At the r2SCAN level, the Σ77 (8-23)[11-2] symmetric tilt grain boundary in CsCl-type IrAl (remark: not checked against measurements) shows a grain boundary energy of 1.596 J m⁻² and a Vxs/A of 0.54 angstrom. According to PBEsol, the (-201) twin boundary in β-Ga2O3 (remark: not checked against measurements) has a grain boundary energy of 0.234 J m⁻².